Calculated properties

Calculations on gold with rSCAN yield an elastic stiffness coefficient c44 of 29.95 GPa, a ν (Hill average) of 0.436, a polycrystalline longitudinal elastic wave velocity v_l of 3.137 km/s, a transverse elastic wave velocity in the polycrystal of 1.059 km/s and a Debye temperature (elastic) of 138.0 K. Experiment gives it a C44 of 42 GPa (fcc, 298 K), a Poisson's ratio of 0.44 (293 K), a longitudinal speed of sound of 3240 m/s (293 K, hard drawn), a transverse speed of sound of 1200 m/s (293 K, hard drawn) and a Debye temperature of 164 K (calorimetric, from T-cubed law below 20 K).
Calculations on PtSTe [#160] with optB88-vdW yield a volume of 22.5 Å³ per atom.